Co14 Fe1 Ga1 (space group Cmmm) by r²SCAN => calculated density 8.84 g/cm^3, ΔE vs. competing phases 14 meV/atom, cohesive energy E_c 4.65 eV atom⁻¹, D(E_F) 0.77 per eV per atom
As1 Ca1 F1 Mg1 (space group P4/nmm) by diffusion Monte Carlo on cohesion (with LDA's fixed nodes) => E_coh (DMC) 4.01 eV atom⁻¹